When an unsupported (110) film with a thickness of 0.61 nm, made of nickel monoaluminide [Pm-3m] (3 atomic layers thick, top surface covered by an ordered nitrogen overlayer at 8.6 atoms nm⁻²) is calculated with PBEsol on rescaled r²SCAN geometries (remark: this method missed its lab check on elements' work functions), the work function Φ averaged over both faces is 5.32 eV.

We ran DFT (r2SCAN) on a Zn atom (bonded to 4 O at 1.91 to 2.14 Å) in a-InGaZnO₄ (sample 1, generated by quenching, no defect introduced) (remark: such values missed their lab check; a learned potential made the glass) and found that its ⁶⁷Zn quadrupolar coupling constant C_Q is 25.0 MHz and its asymmetry parameter of the nuclear quadrupole interaction is 0.60.

We ran r²SCAN+SOC + Boltzmann transport with a constant relaxation time on tetragonal pentatantalum trisilicide (r2SCAN lattice parameters and atomic positions) (remark: the same calculation in r2SCAN missed its lab check on Hall coefficients for a constant mean free path) and found that its ordinary low-field Hall coefficient RH for B ∥ a at 295 K (negative for electrons) is -5.32 ×10⁻¹⁰ m³/C, its low-field ordinary RH (295 K, H ∥ c) is -7.48 ×10⁻¹⁰ m³/C and its 295 K ordinary Hall coeff. (low field, avg. over directions, − for electrons, + for holes) is -6.04 ×10⁻¹⁰ m³/C.

We ran r²SCAN + Boltzmann transport with a constant relaxation time on ScOsGe [P-62m] (r2SCAN lattice parameters and atomic positions) (remark: this method missed its lab check on Hall coefficients for a constant mean free path; a component's sign depends on the scattering that is assumed; may not be converged; so anisotropic that a polycrystal's value can lie far from the mean; numerically unsure, as it hardly conducts in one direction) and found that its ordinary low-field Hall coefficient RH for B ∥ a at 295 K (negative for electrons) is 8.12 ×10⁻¹⁰ m³/C, its low-field ordinary RH (295 K, H ∥ c) is 64.1 ×10⁻¹⁰ m³/C and its 295 K ordinary Hall coeff. (low field, avg. over directions, − for electrons, + for holes) is 26.8 ×10⁻¹⁰ m³/C.

When polar o-ZrO₂ with 6.25% of the cations replaced by Si (epitaxial constraint: polar phase (111), biaxial strain -1%, orientation of lowest energy for this phase, 1 SQS, Zr₃₀Si₂O₆₄) is calculated with r²SCAN+rVV10 (remark: not checked against measurements), the min(apc, bpc, cpc) is 5.035 Å, the bpc (apc ≤ bpc ≤ cpc) is 5.043 Å and the longest pseudocubic lattice parameter is 5.278 Å.

When Zr-doped monoclinic HfO₂ (P21/c, 50% of cation sites) with the dopants successively filling adjacent cation planes perpendicular to the a axis of the polar phase (no applied stress or strain, modeled with a Hf₁₆Zr₁₆O₆₄ cell) is calculated with r²SCAN+rVV10 (remark: not checked against measurements), the average high-frequency dielectric constant ε∞ is 4.74.

We ran scalar-relativistic LDA on an isolated pair of neutral B and K atoms (lowest electronic state found, spin-unrestricted) (remark: unlike r2SCAN's) and found that its net number of unpaired spins at a separation of 0.1 Å is 2 and its net number of unpaired spins at a separation of 0.2 Å is 0.00.

We ran optB88-vdW//rev-vdW-DF2 on the reaction Si2H6* → 2 SiH3* on Si-terminated C54-TiSi2(111) precovered with 8.8 Br per nm² (1.36 nm² cell) (remark: not checked against measurements; the surface itself rearranges; an adsorbed state may be short-lived; the layer has a lower arrangement that the search missed; may include a further rebuilding of the surface; the layer is metastable) and found that its energy change of the surface reaction, each species adsorbed on its own is 1.10 eV.

We ran hybrid DFT (HSE06) on the V_C–Al_Si complex in 4H-silicon carbide (4H polytype, charge -2, spin 1/2, on the hexagonal site of Si and the quasi-cubic site of C, about Cs symmetry, nucleus: C with 4 Si at 1.85 to 1.91 Å, 3.73 Å from the atom with the most spin, mean of 2 alike) and found that its principal ¹³C hyperfine coupling constant of smallest magnitude is 1.46 MHz, its ¹³C hyperfine tensor eigenvalue with the second-largest absolute value is 2.00 MHz, its ¹³C hyperfine tensor eigenvalue with the largest absolute value is 4.79 MHz and its core-polarization contribution to the ¹³C isotropic hyperfine coupling constant is -0.98 MHz.

When the system of one Ne atom and a single unsupported 1H-WS₂ sheet without defects (in its well within the opening) is calculated with HSE06-D3(BJ) on r²SCAN+rVV10 geometries, the calculated Γ-point energy gap Eg in a supercell with 81 sheet atoms is 1.36 eV.

We ran harmonic transition-state theory on RPBE//rev-vdW-DF2 on the reaction Ti(CH3CH(CH3)O)3(NH)* → Ti(CH3CH(CH3)OH)(CH3CH(CH3)O)2N* on N/Ti-terminated TiN(100) (remark: no saddle, and the path may rise further) and found that its log10 of the forward rate coefficient in s⁻¹ at 200 °C is -2.8, its log10 of the forward rate coefficient in s⁻¹ at 300 °C is -0.2, its log10 of the forward rate coefficient in s⁻¹ at 400 °C is 1.6 and its log10 of the reverse rate constant in s⁻¹ at 300 °C is 10.7.

When Mo interstitial inside the layer of free-standing monolayer 2H-WSe₂ is calculated with r²SCAN+rVV10, the stable charge state at midgap Fermi level is 0.00 e.

We ran PBEsol on HSE06 geometries on Ti_Si in silicon (charge -1, spin 1/2, about D2d symmetry, nucleus: Si with 4 Si at 2.36 Å, 6.66 Å from the atom with the most spin, mean of 8 alike) (remark: sensitive to the k-mesh) and found that its ∫(ρ↑ − ρ↓) dV over the atom's Voronoi cell is 0.002 electrons.

When an O atom (of a hydroxyl; neighbours Zn at 2.08 Å (which has 4 O), Zn at 2.08 Å (4 O), Zn at 2.23 Å (4 O); H at 0.971 Å; 0.97 Å from the defect) at interstitial H (charge +1; as a hydroxyl; nearest metals Zn at 2.5 Å, Zn at 2.6 Å, Zn at 2.6 Å, Zn at 2.7 Å and Zn at 2.7 Å) in amorphous indium zinc oxide with an atomic In:Zn ratio of 1:1 (spectrum broadened by 1 eV, photon energies calibrated using the experimental ZnO peak) is calculated with LAK with a full core hole on r²SCAN geometries (remark: such values missed their lab check; a learned potential made the glass; the structure isn't a minimum in HSE06; includes a lasting rearrangement of the glass), the leading-edge position of the O K-edge XAS at σ_abs = 0.25 Mb is 533.57 eV, the O K-edge XAS centroid (528–548 eV) is 539.14 eV, the energy position of peak 1 of 2 in the O K-edge X-ray absorption near-edge structure is 535.4 eV and the O K-edge XAS peak position (peak 2 of 2) is 543.5 eV.

We ran r²SCAN on r²SCAN+rVV10 geometries on a C atom (in C4H8O; bonded to 2 H and 2 C; one of 2 alike) of reacted butanal (turned into C4H10NO (with NH2 from the slab, on Si)) on β-Si₃N₄(0001) surface with 6.0 NH₂ and 6.0 NH groups per nm² (θ = 0.67 nm⁻²) (remark: other products may be lower) and found that its Q_Bader of C (ground state) is 0.09 e, its Q_Bader of C (final state, incl. core-hole charge) is -1.08 e and its screening electrons gained by the adsorbate with the core hole (Bader count, which overstates charge transfer) is 0.12.

When RbGa₇ [R-3m] (r2SCAN lattice parameters and atomic positions) is calculated with r²SCAN+SOC + Boltzmann transport with a constant relaxation time (remark: the same calculation in r2SCAN missed its lab check on Hall coefficients for a constant mean free path; a component's sign depends on the scattering that is assumed; so anisotropic that a polycrystal's value can lie far from the mean), the ordinary low-field Hall coefficient RH for B ∥ a at 295 K (negative for electrons) is -37.0 ×10⁻¹⁰ m³/C, the low-field ordinary RH (295 K, H ∥ c) is 23.5 ×10⁻¹⁰ m³/C and the 295 K ordinary Hall coeff. (low field, avg. over directions, − for electrons, + for holes) is -16.8 ×10⁻¹⁰ m³/C.

When a Si atom (in SiH; bonded to H, and to 2 Ru of the surface; one of 2 alike) of reacted Si2H6 (split into 2 × SiH (on Ru) and 4 × H (on Ru)) on bare RuAl(110) (coverage 1.00 per nm²) is calculated with RPBE ΔSCF on r²SCAN+rVV10 geometries (remark: its lab check passed, but had no case like this; other products may be lower), the Si 2p3/2 binding energy (referenced to the Fermi level, calibrated to one measured line) is 99.19 eV.

We ran rev-vdW-DF2//r²SCAN+rVV10 on the reaction HfCl4 → HfCl3* + Cl* (dissociative adsorption) on bare (0001) surface of α-Al₂O₃ (periodic surface cell, 1.37 nm²) (remark: r2SCAN+rVV10 missed its lab check on barriers) and found that its Ea from the adsorbed state is 0.31 eV, its relative energy of the transition state (zero = separated reactants) is -3.64 eV and its reverse reaction barrier is 0.11 eV.

When B-for-Si substitution at the (111) twin interface in MnP-type NiSi (substitutional at the most open Si site, one solute per 1.14 nm²) is calculated with DFT (r2SCAN) (remark: not checked against measurements), the E_seg vs. substitutional solute in bulk NiSi (E_seg < 0: segregation favored) is 0.03 eV.

When an O atom (bonded to 4 In and 1 Zn at 2.03 to 2.58 Å) in amorphous indium zinc oxide with an atomic In:Zn ratio of 5:1 (sample 2, generated by quenching, no defect introduced) is calculated with HSE06 on r²SCAN geometries (remark: such values missed their lab check; a learned potential made the glass), the ¹⁷O QCC (C_Q) is -0.88 MHz.

When the reaction Hf* + 4 F* + 2 Hacnac(g) → Hf vacancy + HfF2(acnac)2(g) + 2 HF(g) (acnac = 4-iminopent-2-en-2-olate) at a top Hf atom (originally bonded to 6 F) on HfF₄(100) (1.52 nm^2 surface supercell) is calculated with r²SCAN+rVV10 (remark: this method missed its lab check on which materials etch), the overall reaction energy per atom removed is 3.39 eV.

When the splitting of adsorbed NH₃ into adsorbed NH₂ and one hydrogen adatom on the silicon-terminated (210) face of HfSi (axis lengths b < c < a) is calculated with harmonic transition-state theory on r²SCAN+rVV10//rev-vdW-DF2 (remark: the same calculation in rev-vdW-DF2 missed its lab check on barriers), the log10 of the forward rate coefficient in s⁻¹ at 200 °C is 0.6, the log10 of the forward rate coefficient in s⁻¹ at 300 °C is 2.7, the log10 of the forward rate coefficient in s⁻¹ at 400 °C is 4.1, the log10 of the reverse rate coefficient in s⁻¹ per surface site at 300 °C, for unit coverages of the reacting species is 5.3 and the reactive sticking coefficient at 300 °C (log10) is -0.8.

When (Sc, Nb) co-doped SrHfO₃ perovskite (1 Sc and 1 Nb on Hf sites per 8 f.u.) (lowest arrangement found, stress-free, space group P-1, pseudocubic axes a ≤ b ≤ c, single domain at 0 K and fixed strain) is calculated with DFT-LDA (remark: the same calculation in r2SCAN+rVV10 missed its lab check), the static relative permittivity εr (lowest principal value) is 30.3, the middle eigenvalue of ε_static is 31.1 and the highest principal value of the static permittivity tensor is 34.6.

We ran CCSD(T)//ωB97X-D3(BJ) on the gas-phase dissociation ZnCl2(CO) → ZnCl(CO) + Cl (remark: not checked against measurements; a ligand is only loosely held, with no true bond) and found that its D_0 is 4.57 eV.